* Ir(hfac)(CO)2(ads) → Ir(hfac)(CO)(ads) + CO(ads) on Ir(111) bearing 15.5 Zn atoms per square nanometre, 1.61 nm² cell, hfac: hexafluoroacetylacetonate: rev-vdW-DF2 d(Ir–C) at the transition state for the bond being cleaved 2.87 angstrom, ν_imag of the transition state (magnitude, slab frozen) 85 cm⁻¹, Bader charge on the adsorbate in the transition state (net) -1.75 e, zero-point vibrational energy correction to the forward reaction barrier -0.05 eV